DFT-r2SCAN predicts that Ti₂NiS₄ (space group C2/m) has a maximum on-site magnetic moment of 0.85 μ_B, a magnetic polarization J of 0.02 T and an absolute DOS spin polarization at E_F of 55 %.
r2SCAN+U predicts that Tc₂Cu₄Sr₃O₉ (space group Cmme) has a maximum on-site magnetic moment of 1.46 μ_B, a magnetic polarization J of 0.00 T, an absolute DOS spin polarization at E_F of 0.00 % and a ferromagnetic stabilization energy relative to the lowest competing magnetic order of -126 meV per magnetic atom.
DFT-r2SCAN gives Pa₄GaSe₃ (space group Pm3̄m) a maximum on-site magnetic moment of 0.71 μ_B, a magnetic polarization J of 0.09 T, an absolute DOS spin polarization at E_F of 70 % and a ferromagnetic stabilization energy relative to the lowest competing magnetic order of 25 meV per magnetic atom.
DFT-HSE06 predicts that Cu2Mg4V2O11 (space group C2/m) has a maximum on-site magnetic moment of 0.73 μ_B, a magnetic polarization J of 0.00 T and a ferromagnetic stabilization energy relative to the lowest competing magnetic order of -41 meV per magnetic atom.
DFT-r2SCAN predicts that Sc3Fe3BeSi2 (space group P-62m) has a maximum on-site magnetic moment of 2.67 μ_B, a magnetic polarization J of 0.57 T, an absolute DOS spin polarization at E_F of 15 % and a ferromagnetic stabilization energy relative to the lowest competing magnetic order of 5.6 meV per magnetic atom.
r2SCAN+U+rVV10 predicts that NiRuCl6 (space group P-31c) has a maximum on-site magnetic moment of 1.64 μ_B, a magnetic polarization J of 0.00 T and a ferromagnetic stabilization energy relative to the lowest competing magnetic order of -20 meV per magnetic atom.
r2SCAN+rVV10 gives VSbP (space group Pmm2) (remark: the magnetic order is undecided) a maximum on-site magnetic moment of 0.95 μ_B, a magnetic polarization J of 0.01 T, an absolute DOS spin polarization at E_F of 4 % and a ferromagnetic stabilization energy relative to the lowest competing magnetic order of 0.0 meV per magnetic atom.
r2SCAN+rVV10 gives Mg2VSe4F (space group P-1) a maximum on-site magnetic moment of 1.84 μ_B, a magnetic polarization J of 0.00 T and a ferromagnetic stabilization energy relative to the lowest competing magnetic order of -6 meV per magnetic atom.
r2SCAN+rVV10 gives Mn2GeTaSe6 (space group P3m1) (remark: the magnetic order is undecided) a maximum on-site magnetic moment of 4.19 μ_B, a magnetic polarization J of 0.02 T, an absolute DOS spin polarization at E_F of 11 % and a ferromagnetic stabilization energy relative to the lowest competing magnetic order of -146 meV per magnetic atom.
DFT-r2SCAN gives Co₃ZrGe₃ (space group R3̄m) (remark: the magnetic order is undecided) a maximum on-site magnetic moment of 0.20 μ_B, a magnetic polarization J of 0.06 T, an absolute DOS spin polarization at E_F of 24 % and a ferromagnetic stabilization energy relative to the lowest competing magnetic order of 1 meV per magnetic atom.
DFT-r2SCAN gives ZrBaO₂ (space group P3m1) a maximum on-site magnetic moment of 0.07 μ_B, a magnetic polarization J of 0.02 T, an absolute DOS spin polarization at E_F of 14 % and a ferromagnetic stabilization energy relative to the lowest competing magnetic order of 5 meV per magnetic atom.
DFT-r2SCAN gives Fe5Si3 (space group I4/mcm) a maximum on-site magnetic moment of 2.26 μ_B, a magnetic polarization J of 0.00 T, an absolute DOS spin polarization at E_F of 0.00 % and a ferromagnetic stabilization energy relative to the lowest competing magnetic order of -14 meV per magnetic atom. Experiment gives Fe5Si3 (D8_8 (Mn5Si3 type), P63/mcm) an ordered moment of 1.05 μB (for Fe, 0 K, 4d site). Experiment gives Fe5Si3 (P63/mcm) a saturation magnetisation of 0.75 T.
DFT-r2SCAN gives Al₂Zn₃Mn₄Mo₂B₂ (space group Cmmm) a maximum on-site magnetic moment of 3.83 μ_B, a magnetic polarization J of 0.00 T, an absolute DOS spin polarization at E_F of 0.00 % and a ferromagnetic stabilization energy relative to the lowest competing magnetic order of -32 meV per magnetic atom.
DFT-r2SCAN predicts that MgFe2ZnGe2 (space group P4/nmm) has a maximum on-site magnetic moment of 2.64 μ_B, a magnetic polarization J of 0.62 T, an absolute DOS spin polarization at E_F of 5 % and a ferromagnetic stabilization energy relative to the lowest competing magnetic order of 19 meV per magnetic atom.
r2SCAN+rVV10 predicts that Co₂Fe₃Th (space group P6/mmm) has a maximum on-site magnetic moment of 2.78 μ_B, a magnetic polarization J of 1.32 T, an absolute DOS spin polarization at E_F of 60 % and a ferromagnetic stabilization energy relative to the lowest competing magnetic order of 113 meV per magnetic atom.
DFT-r2SCAN gives Mn₃La₅N₈ (space group Pmmm) a maximum on-site magnetic moment of 2.94 μ_B, a magnetic polarization J of 0.00 T, an absolute DOS spin polarization at E_F of 0.00 % and a ferromagnetic stabilization energy relative to the lowest competing magnetic order of -173 meV per magnetic atom.
DFT-r2SCAN predicts that V₂CrFeLiCsO₉ (space group P2₁/m) (remark: the magnetic order is undecided) has a maximum on-site magnetic moment of 3.57 μ_B, a magnetic polarization J of 0.10 T and a ferromagnetic stabilization energy relative to the lowest competing magnetic order of -86 meV per magnetic atom.
r2SCAN+U gives GaIn₂MnO₆ (space group P6̄m2) (remark: the magnetic order is undecided) a maximum on-site magnetic moment of 3.23 μ_B and a magnetic polarization J of 0.00 T.
r2SCAN+U predicts that Ni₂Ba₃SeO₉ (space group R3m) has a maximum on-site magnetic moment of 1.63 μ_B, a magnetic polarization J of 0.00 T and a ferromagnetic stabilization energy relative to the lowest competing magnetic order of -7 meV per magnetic atom.
DFT-r2SCAN gives Al₈RuFe₃ (space group P4₂/mnm) a maximum on-site magnetic moment of 0.85 μ_B, a magnetic polarization J of 0.00 T, an absolute DOS spin polarization at E_F of 0.00 % and a ferromagnetic stabilization energy relative to the lowest competing magnetic order of -13 meV per magnetic atom.
r2SCAN+U predicts that Li2RuWO6 (space group R3) has a maximum on-site magnetic moment of 1.12 μ_B, a magnetic polarization J of 0.23 T, an absolute DOS spin polarization at E_F of 100 % and a ferromagnetic stabilization energy relative to the lowest competing magnetic order of 78 meV per magnetic atom.
r2SCAN+rVV10 predicts that Ag₃Co₃Sb₄ (space group P1) has a maximum on-site magnetic moment of 0.86 μ_B, a magnetic polarization J of 0.00 T and an absolute DOS spin polarization at E_F of 0.00 %.
r2SCAN+U predicts that La2NiO5 (space group P21/m) has a maximum on-site magnetic moment of 1.16 μ_B, a magnetic polarization J of 0.00 T and a ferromagnetic stabilization energy relative to the lowest competing magnetic order of -10 meV per magnetic atom.
r2SCAN+U predicts that CrScO₄ (space group I4₁/amd) has a maximum on-site magnetic moment of 0.81 μ_B, a magnetic polarization J of 0.17 T and a ferromagnetic stabilization energy relative to the lowest competing magnetic order of 6 meV per magnetic atom.
DFT-r2SCAN gives BeIrFe₂ (space group P4₂/mmc) a maximum on-site magnetic moment of 2.92 μ_B, a magnetic polarization J of 1.49 T, an absolute DOS spin polarization at E_F of 38 % and a ferromagnetic stabilization energy relative to the lowest competing magnetic order of 88 meV per magnetic atom.
DFT-r2SCAN predicts that Al₃Co₄Mn (space group Im3̄m) has a maximum on-site magnetic moment of 3.08 μ_B, a magnetic polarization J of 0.55 T, an absolute DOS spin polarization at E_F of 30 % and a ferromagnetic stabilization energy relative to the lowest competing magnetic order of 21 meV per magnetic atom.
r2SCAN+rVV10 predicts that Mn₃ScP₃ (space group P2₁/m) has a maximum on-site magnetic moment of 2.83 μ_B, a magnetic polarization J of 0.00 T and an absolute DOS spin polarization at E_F of 0.00 %.
r2SCAN+rVV10 gives RuO₃ (space group P2₁/c) (remark: the magnetic order is undecided) a maximum on-site magnetic moment of 0.06 μ_B, a magnetic polarization J of 0.02 T and an absolute DOS spin polarization at E_F of 10 %.
r2SCAN+U gives BiCu₂O₆P (space group Pnma) a maximum on-site magnetic moment of 0.70 μ_B, a magnetic polarization J of 0.00 T and a ferromagnetic stabilization energy relative to the lowest competing magnetic order of -19 meV per magnetic atom.
DFT-r2SCAN gives TaGd₂O₅ (space group P2₁/c) a maximum on-site magnetic moment of 6.82 μ_B and a magnetic polarization J of 0.00 T.
DFT-r2SCAN predicts that TiVAl4 (space group I41md) (remark: the magnetic order is undecided) has a maximum on-site magnetic moment of 0.54 μ_B, a magnetic polarization J of 0.00 T, an absolute DOS spin polarization at E_F of 0.00 % and a ferromagnetic stabilization energy relative to the lowest competing magnetic order of -1 meV per magnetic atom.
r2SCAN+U gives Ti₂LiO₄ (space group Imma) a maximum on-site magnetic moment of 0.56 μ_B, a magnetic polarization J of 0.00 T and a ferromagnetic stabilization energy relative to the lowest competing magnetic order of -9 meV per magnetic atom.